Q: What does PBEsol give for Nb₂Zr₂CN₃ (R-3m, no. 166)?
A: The E_f is -1.34 eV per atom.